Computed values

With LAK with a full core hole on r²SCAN geometries, we obtain for an O atom (neighbours Ga at 1.86 Å (which has 4 O), Ga at 1.90 Å (4 O), Zn at 2.03 Å (4 O), Zn at 2.27 Å (4 O)) in a-InGaZnO4 (low density, 5.24 g/cc) (melt-quench model no. 7, without defects, 1 eV smearing, energy calibration from the experimental ZnO peak position) (remark: not checked against measurements; a learned potential made the glass) a peak cross-section of the O K-edge absorption (1st of 3 peaks) of 1.33 Mb, a peak cross-section of the O K-edge absorption (2nd of 3 peaks) of 0.97 Mb and a peak cross-section of the O K-edge absorption (3rd of 3 peaks) of 0.34 Mb.